First-principles data

crystal  space group  method  result
Ga8CaSr2(103) surface  Immm, no. 71  r2SCAN  surface energy σ 0.83 J m⁻²
ordered PbZr0.5Ti0.5O3  P4mm, no. 99  HSE06  volume 13.8 A^3/atom
CdZn2Te3  Cc  r2SCAN  volume 30.6 A^3/atom
Mg11Bi2Ba2Tl2F34  P-1, no. 2  r2SCAN  calculated minimum vertical gap between the valence and conduction bands 4.83 eV